Computed values

formula & symmetry & system & method & remark & result \\
\hline
InGaZnO4 & P2/m & Ga on Zn's site next to a vacancy of In, an ordered alloy & DFT-HSE06 & Ga_Zn–v_In(+2) can rearrange into a lower defect; the host may rearrange around Ga_Zn–v_In(+2); a lower state of Ga_Zn–v_In(+2) may be missing; the host may rearrange around Ga_Zn–v_In(+1); Ga_Zn–v_In can rearrange into a lower defect & (2+/+) level relative to the valence band maximum 0.57 eV; (2+/+) level's depth below the conduction band minimum 2.42 eV \\
AgZnPS$_{4}$ & Pna2$_{1}$ & point defect S$_{\mathrm{i}}$ & DFT-HSE06 & - & (0/2−) level relative to the valence band maximum 2.70 eV; (0/2−) level's depth below the conduction band minimum 0.69 eV \\